DFT results

Q: What does r²SCAN give for I$_6$PbTe (P$\bar{3}$1c, No. 163)?
A: The formation enthalpy is -0.37 eV atom⁻¹.